Calculated properties

Ca2OPo [P4/nmm] by r2SCAN => E_f -2.41 eV per atom
Pb2 Se1 Sn3 Te5 Zn1 [Cm] by PET-MAD-S 1.6 (machine-learned potential) => E_f -0.39 eV per atom
CClN [Pmmn] by rVV10 => E_f 0.22 eV per atom
Nb3MoN2 [P3m1] by PBEsol => E_f -0.77 eV per atom
MgSc5Mn3Ni3 [Imm2] by optPBE-vdW (remark: doubtful: it includes the strain energy of another functional's geometry) => E_f -0.12 eV per atom
Cr3 Ni1 [Pm-3n] by MS-PBEl => E_f 0.22 eV per atom
Hf1 Mg1 N2 [I41/amd] by PBEsol => E_f -1.56 eV per atom
Pu2O2S [P-3m1] by r2SCAN => E_f -3.21 eV per atom
Cd1 Ge1 K2 [Cmcm] by r2SCAN => E_f -0.21 eV per atom
C3 P1 Ta4 [R-3m] by WC (remark: doubtful: it includes the strain energy of another functional's geometry) => E_f -0.70 eV per atom
Al4 Co3 Pt1 [P4/mmm] by RPA@r2SCAN => E_f -0.61 eV per atom
Ba2Ru3O8 [C2/m] by MS-B86bl (remark: doubtful: it includes the strain energy of another functional's geometry) => E_f -1.44 eV per atom
Ru1 W1 [Pmma] by PBEsol => E_f 0.07 eV per atom
Bi1 K2 S4 Y1 [P2/m] by HSE06 => E_f -1.45 eV per atom
Gd1 S4 Ta1 [C2/c] by r2SCAN => E_f -1.56 eV per atom
Al2 S4 Sr1 [I422] by PBEsol => E_f -1.46 eV per atom
Al9 Cu4 Ni1 Ru2 [P4mm] by revTPSS (remark: doubtful: it includes the strain energy of another functional's geometry) => E_f -0.34 eV per atom
Hf3 Pt6 Ti1 [Amm2] by PET-OMat-S (machine-learned potential) => E_f -1.08 eV per atom
Ag1 P1 Ru1 [F-43m] by RPA@r2SCAN => E_f 0.17 eV per atom
HfIrNi [Cmcm] by PBEsol => E_f -0.65 eV per atom
B1 In3 P4 [Amm2] by PBEsol => E_f 0.02 eV per atom
Co1 Pt1 Ru1 V1 [Pmmm] by AM05 => E_f -0.31 eV per atom
C6 Cl2 S4 Sb2 [P21/c] by r2SCAN+D3(BJ)-ATM (remark: doubtful: it includes the strain energy of another functional's geometry) => E_f 0.11 eV per atom
La1 Na2 Se4 Y1 [P2/m] by BLYP (remark: doubtful: it includes the strain energy of another functional's geometry) => E_f -1.91 eV per atom